r2SCAN meta-GGA predicts that ZrTi3Ni12 [P4/mmm] has an average interband dielectric loss factor ε″ over the 800–2500 nm band of 26.